{"formula": "ZnCdS2", "sg": "#160", "case": "(11-20) face, 9.8 Å thick film", "xc": "DFT (LDA)", "calculated band gap Eg [eV]": 1.9}
{"formula": "NiHfSi", "sg": "#216", "xc": "rev-vdW-DF2", "calculated band gap Eg [eV]": 0.7}
{"formula": "HfTiSiGeO8", "sg": "I-4m2", "xc": "DFT-PBE", "calculated band gap Eg [eV]": 2.7}
{"formula": "NbTaN2", "sg": "#44", "case": "(1 0 0) face, 8.9 Å thick film", "xc": "DFT-PBE", "calculated band gap Eg [eV]": 0.0}